DFT results

## Zr3Cu4Si4 (zirconium copper silicide) (space group C2/m), Ta incorporated on the Zr sublattice (12-fold site), 1 of 9 replaced
r²SCAN results
unit-cell parameter a: 7.483 Å
unit cell dimension b: 13.01 Å
c: 3.892 Å
mean distance between the dopant and its 12 nearest neighbours: 2.816 Å
atomic volume change ΔΩ/Ω0: -1.006 %

## LaAuCu4 (space group F-43m), Cd substituting for Au, 1 in 4
DFT-LDA results
electronic density of states near the Fermi level (within about 0.4 eV): 0.446 states/eV per atom

## antiperovskite MgCo3C
HSE03 results
electronic density of states near the Fermi level (within about 0.4 eV): 0.539 states/eV per atom
spin polarization ratio near the Fermi energy: -75.67 %
largest local spin magnetic moment μ_spin: 1.914 μ_B

## Ir2Ni intermetallic (space group Immm), (100) face, 12.1-Å-thick slab
EV93 results
work function φ: 4.33 eV

## NiRu8 intermetallic (space group I4/mmm)
r²SCAN results
electronic density of states near the Fermi level (within about 0.4 eV): 1.017 states/eV per atom

## In3AlP2As2 (space group Fmm2)
GGA-PBEsol results
θD from elastic constants: 293.7 K

## RbAu2PSe4 (space group I222), (010) surface, 12.0 Å film
GGA-PBEsol results
calculated smallest direct gap: 1.289 eV

## Al2 O7 Si2 (space group C2/m)
r²SCAN results
calculated bandgap energy: 6.23 eV

## Li2Cu2TeO6 (space group C2/m), neutral Cu-on-Li antisite, 33-atom cell
GGA-PBEsol results
total magnetic moment per cell: 0.000 μ_B
largest local spin magnetic moment μ_spin: 0.548 μ_B

## Pd6InBi2 intermetallic, film with its surfaces parallel to the (10-10) planes, around 13 Å in thickness, indices relative to the ordered structure's axes, outermost Pd exchanged for Ni
HSE results
work function φ: 4.33 eV

## Al7 As7 In1 P1 (space group Cm), neutral vacant As site (site 4 of 5), 32-atom supercell, referenced to the pure elements
PBEsol+D3(BJ) results
remark: doubtful: it includes the strain energy of another functional's geometry
E_f: 3.99 eV

## CsTlF2 (cesium thallium fluoride) (space group C2/m)
GGA-PBEsol results
volume: 24.2 Å³/atom

## Mg3Pd3Ga2 intermetallic (space group Cmcm), (001) face, 13.1-Å-thick slab
HSE03 results
remark: doubtful: it includes the strain energy of another functional's geometry
surface formation energy: 0.98 J/m²

## In2 Mg1 Po4 (space group I-4), neutral Po on the Mg site, 35-site supercell
r²SCAN results
calculated width of the largest electronic gap close to EF: 0.827 eV
calculated energy separation between the highest filled and lowest empty states: 0.000 eV

## Cd3Zn5S2Te6 (space group Cm), Au substituting for Cd (next to 1 S and 3 Te), 1 in 6
r²SCAN results
unit-cell parameter a: 29.30 Å
unit cell dimension b: 4.253 Å
c: 7.489 Å
mean distance between the dopant and its 4 nearest neighbours: 2.647 Å
atomic volume change ΔΩ/Ω0: -1.148 %

## RhPt3 intermetallic (space group Pm-3m), Pd incorporated on the Pt sublattice, with 3.7% palladium
r²SCAN results
unit-cell parameter a: 3.905 Å
mean distance between the dopant and its 12 nearest neighbours: 2.761 Å
atomic volume change ΔΩ/Ω0: -0.114 %

## SnZrS3 (tin zirconium sulfide) (space group Pnma), (010) face, 7.4-Å-thick slab
SG4 results
remark: doubtful: it includes the strain energy of another functional's geometry
surface formation energy: 0.48 J/m²

## Pt2CuZn intermetallic (space group P4/mmm)
HISS results
electronic density of states near the Fermi level (within about 0.4 eV): 0.260 states/eV per atom

## VW4Si3 (vanadium tungsten silicide) (space group I4/mcm)
HISS results
electronic density of states near the Fermi level (within about 0.4 eV): 0.362 states/eV per atom

## BaFeP (barium iron phosphide) (space group P4/nmm), neutral vacant P site, 24-site supercell
r²SCAN results
remark: doubtful: the cell isn't fully relaxed
electronic density of states near the Fermi level (within about 0.4 eV): 0.685 states/eV per atom
spin polarization ratio near the Fermi energy: 3.92 %
total magnetic moment per cell: 4.884 μ_B
largest local spin magnetic moment μ_spin: 2.603 μ_B

## L12 MnPt3 (space group Pm-3m), Ga substituting for Mn, 1 in 8
DFT-LDA results
energy of substitution: -0.82 eV

## Al1 As2 B1 (space group R3m), (11-20) face, 7.3-Å-thick slab
optB88-vdW results
calculated bandgap energy: 0.96 eV

## Fe8Co7Ni intermetallic (space group Fmmm)
r2SCAN+rVV10 results
electronic density of states near the Fermi level (within about 0.4 eV): 0.579 states/eV per atom
spin polarization ratio near the Fermi energy: -54.26 %
largest local spin magnetic moment μ_spin: 3.108 μ_B

## Bi1 Si1 Te3, neutral Si on the Bi site in a sheet, 30-site supercell
HSE results
electron affinity (EA): 5.02 eV